Compound	Space group	Case	Theory	Result
lithium scandium germanide LiScGe	P-62m	-	r2SCAN meta-GGA	rigidity modulus 57 GPa; elastic modulus 135 GPa
lithium manganese nickel germanide Li3Mn5Ni5Ge5	C2	-	DFT (PBEsol)	phonon-limited electrical resistivity at 300 K in the lowest-resistivity direction 14.76 micro-ohm cm; average transport spin polarization P (phonon scattering only) 100 %; magnitude of the mean phonon-limited current spin polarization 100 %; highest spin polarisation of the phonon-limited conductivity along any direction 100 %
MgIrIn intermetallic	P42/mmc	(100) slab	r2SCAN meta-GGA	work function Φ 3.75 eV
Li2MgHg intermetallic	Fm-3m	-	phonons alone in r2SCAN, at 300 K	r2SCAN electron mean free path at 300 K 10.0 nm
MoB2O6	C2	-	HSE06 hybrid DFT	calculated E_g 5.82 eV
NF3	R3c	-	HSE06 hybrid DFT	calculated E_g 8.92 eV
lanthanum lutetium vanadium oxide LaLuV2O6	Pmc21	temperature: 300	Boltzmann equation in PET-OMat, on a structure that the potential relaxed and DFT didn't	average lattice thermal conductivity at 300 K from the Boltzmann transport equation with a machine-learned potential 2.89 W/mK; maximum directional lattice thermal conductivity κ_lat at T = 300 K (BTE with MLIP force constants) 3.33 W/mK; min. principal κ_L (300 K, BTE, MLIP) 2.36 W/mK; lattice thermal conductivity anisotropy ratio κ_max/κ_min at 300 K (BTE, machine-learned potential) 1.41; κ_L,avg (300 K, isotopically pure, BTE, MLIP) 2.89 W/mK; average phonon linewidth-to-frequency ratio at 300 K from the Boltzmann transport equation with a machine-learned interatomic potential 3.03 %
Hf2ON2	P1	-	r2SCAN+rVV10	mean atomic volume 12.6 Å³/atom